Compound, Symmetry, Theory, Result
cubic Al4Fe7Ge6, No. 229, r2SCAN, mass density 6.80 g/cm³; decomposition energy (negative if stable) 149 meV per atom; E_coh per atom 4.13 eV per atom; DOS(EF) 0.33 per eV per atom
monoclinic Al2GaBN4, No. 7, r2SCAN, mass density 3.97 g/cm³; E_coh per atom 5.59 eV per atom